{"compound": "LiLuTe2", "space_group": "P-3m1", "system": "(11-20) surface, 4.2 Å film", "method": "HSE06 hybrid DFT", "mean nearest-neighbor separation [angstrom]": 2.900, "film thickness t from the outermost nuclear positions [angstrom]": 2.765, "shortest interatomic distance [angstrom]": 2.899}
{"compound": "Ti3Nb2Al2", "space_group": "R-3m", "method": "PET-OMat-S (machine-learned potential)", "K0 [GPa]": 122}